Relaxed structures from a DFT study of the reaction P-O + H2S → P-SH + H-O of one molecule with one P-O bond in phosphosilicate glass with one P to eight Si (modelled as Si32P4O74)

They can include metastable forms, forms that only their symmetry keeps from distorting, and reference structures, such as a clean host or a free molecule. Many lattices were held, and may come from another functional. Learned potentials proposed many of the starting structures, and made any amorphous part.

A cell of the film with the gas or its products, at a minimum along the reaction's path (2 H, 74 O, 4 P, 1 S and 32 Si atoms), relaxed in r2SCAN+rVV10:
113
Lattice="12.1253 0.0608 -0.2685 0.059 11.2453 0.1404 -0.2671 0.1407 11.6367" pbc="T T T"
Si 10.891 7.264 -0.048
Si 9.153 9.728 0.239
O 5.135 8.796 0.322
O 3.131 10.444 0.329
Si 6.578 8.07 0.368
O 7.202 2.091 0.545
O 5.536 0.095 0.657
O 7.716 9.163 0.722
Si 3.555 3.089 0.781
Si 4.552 10.134 1.007
O 0.931 0.187 1.36
O 6.474 6.88 1.442
S 0.277 4.522 1.471
O 10.609 7.086 1.536
O 9.858 10.266 1.581
O 2.725 2.049 1.693
O 4.408 4.004 1.799
H 11.242 4.225 1.767
Si 7.698 2.266 2.09
O 8.675 3.556 2.33
Si 1.618 1.16 2.458
O 8.578 1.027 2.615
O 4.429 9.924 2.589
O 2.276 6.129 2.826
O 6.342 2.561 2.963
Si 6.112 6.738 3.013
Si 9.323 10.817 3.012
Si 5.302 3.804 3.124
P 1.015 5.437 3.109
P 10.565 6.941 3.076
O 0.447 2.002 3.177
O 9.636 5.73 3.308
O 6.115 5.178 3.362
O 12.016 6.447 3.461
O 4.725 7.477 3.465
O 2.391 0.343 3.593
O 8.116 9.974 3.642
Si 9.324 4.172 3.674
O 7.306 7.445 3.832
O 10.208 8.135 3.809
Si 4.537 9.038 3.928
O 10.589 10.839 4.004
O 10.742 3.495 4.051
O 1.136 4.335 4.21
Si 0.172 3.014 4.392
O 4.353 3.584 4.416
H 2.511 6.659 4.364
Si 7.388 8.895 4.553
O 3.235 9.36 4.819
O 5.861 9.421 4.779
O 8.316 4.067 4.91
Si 2.368 10.704 5.075
O 2.12 6.92 5.239
O 0.83 10.362 5.409
Si 11.361 10.553 5.39
O 0.608 2.379 5.795
Si 4.499 3.983 5.982
O 8.104 8.672 5.965
O 2.987 0.32 6.114
O 10.942 0.634 6.111
O 6.034 4.401 6.275
Si 7.638 4.532 6.308
O 10.923 9.322 6.343
O 3.624 5.297 6.376
P 2.256 6.088 6.526
O 8.148 6.034 6.612
Si 11.77 1.867 6.698
O 4.009 2.706 6.821
O 1.133 5.261 6.958
O 10.726 3.023 7.09
Si 8.117 7.564 7.133
Si 3.836 1.144 7.193
O 5.287 0.485 7.41
O 8.134 3.494 7.451
O 2.57 7.265 7.524
O 6.743 7.731 7.949
Si 10.568 9.077 7.899
O 9.412 7.942 8.026
O 0.499 1.284 8.221
Si 9.531 3.136 8.157
O 7.74 11.278 8.371
O 3.077 1.037 8.622
O 10.18 10.474 8.622
O 11.843 8.515 8.716
Si 6.201 11.301 8.844
O 9.459 1.781 9.025
O 9.906 4.487 9.01
Si 9.026 0.221 9.105
O 1.867 3.323 9.102
Si 2.925 7.242 9.106
Si 1.728 1.726 9.163
O 4.478 7.526 9.206
Si 5.918 8.204 9.227
O 5.776 9.815 9.322
O 2.568 5.793 9.671
O 5.988 1.128 9.914
O 2.115 8.35 9.944
Si 1.684 4.548 10.112
O 0.091 4.974 10.129
P 10.746 4.69 10.294
Si 0.583 8.654 10.323
O 6.668 7.63 10.545
O 1.456 1.285 10.681
O 10.159 6.051 10.813
O 8.774 11.056 10.786
O 0.474 10.145 10.92
O 10.631 3.54 11.192
O 9.716 8.661 11.159
Si 5.652 1.543 11.438
O 4.345 2.509 11.419
O 0.039 7.645 11.491
O 2.264 4.125 11.558
Si 1.395 11.194 11.718

A cell of the film after the reaction (2 H, 74 O, 4 P, 1 S and 32 Si atoms), relaxed in r2SCAN+rVV10:
113
Lattice="12.1253 0.0608 -0.2685 0.059 11.2453 0.1404 -0.2671 0.1407 11.6367" pbc="T T T"
Si 10.879 7.245 -0.062
Si 9.164 9.725 0.237
Si 6.601 8.064 0.349
O 5.148 8.775 0.328
O 3.123 10.419 0.326
O 5.532 0.081 0.639
O 7.211 2.08 0.566
O 7.724 9.164 0.725
Si 3.587 3.084 0.8
Si 4.551 10.118 0.99
O 0.939 0.234 1.342
O 6.518 6.841 1.389
S 0.249 4.516 1.494
O 10.526 7.028 1.504
O 9.868 10.264 1.58
O 2.803 2.026 1.736
O 4.471 4.009 1.779
H 11.211 4.23 1.79
Si 7.723 2.268 2.107
O 8.681 3.57 2.357
Si 1.656 1.156 2.464
O 8.623 1.039 2.62
O 4.42 9.909 2.576
O 2.279 6.17 2.675
O 6.363 2.542 2.985
Si 6.16 6.71 2.962
Si 9.339 10.816 3.013
Si 5.338 3.802 3.117
P 1.054 5.503 3.08
P 10.559 6.95 3.052
O 0.533 2.02 3.222
O 6.182 5.159 3.351
O 9.658 5.738 3.378
O 12.031 6.521 3.398
O 4.76 7.431 3.393
O 2.392 0.243 3.559
O 8.103 10.007 3.639
Si 9.342 4.173 3.705
O 10.194 8.166 3.747
O 7.335 7.458 3.772
Si 4.548 8.971 3.869
O 10.767 3.489 4.048
O 10.601 10.827 4.013
O 1.15 4.411 4.211
Si 0.215 3.07 4.394
O 4.348 3.607 4.379
Si 7.389 8.893 4.519
O 3.195 9.204 4.763
O 5.842 9.381 4.752
O 8.33 4.057 4.945
Si 2.373 10.611 5.036
H 2.41 7.638 5.116
O 1.905 6.817 5.295
O 0.849 10.248 5.392
Si 11.383 10.514 5.387
O 0.629 2.443 5.814
O 8.098 8.667 5.932
Si 4.459 3.973 5.951
O 3.05 0.2 6.058
O 11.048 0.604 6.109
O 5.994 4.388 6.264
Si 7.601 4.531 6.315
O 10.915 9.298 6.344
O 3.56 5.269 6.37
P 2.193 6.036 6.601
O 8.085 6.044 6.615
Si 11.765 1.907 6.681
O 3.949 2.666 6.737
O 10.622 2.992 6.992
Si 3.824 1.108 7.138
O 1.101 5.194 7.068
Si 8.081 7.58 7.119
O 5.295 0.52 7.405
O 8.079 3.517 7.489
O 2.58 7.225 7.557
O 6.698 7.792 7.912
Si 10.545 9.07 7.902
O 9.372 7.951 8.02
Si 9.5 3.131 8.133
O 0.448 1.423 8.268
O 7.732 11.259 8.374
O 3.023 0.993 8.54
O 10.173 10.479 8.606
O 11.812 8.507 8.733
Si 6.195 11.322 8.844
O 9.441 1.781 9.01
O 9.954 4.465 8.967
Si 9.02 0.219 9.102
O 2 3.339 9.139
Si 1.747 1.755 9.154
Si 2.92 7.25 9.15
O 4.47 7.545 9.238
Si 5.903 8.24 9.218
O 5.729 9.848 9.324
O 2.561 5.82 9.752
O 6.005 1.148 9.915
O 2.092 8.378 9.939
O 0.108 4.901 10.145
Si 1.712 4.539 10.159
P 10.746 4.664 10.284
Si 0.559 8.664 10.336
O 6.695 7.668 10.51
O 1.5 1.284 10.668
O 10.175 6.051 10.754
O 8.782 11.055 10.785
O 0.454 10.161 10.923
O 9.718 8.658 11.148
O 10.563 3.534 11.192
Si 5.665 1.542 11.444
O 4.359 2.506 11.416
O 0.031 7.651 11.508
O 2.266 4.107 11.61
Si 1.399 11.202 11.709
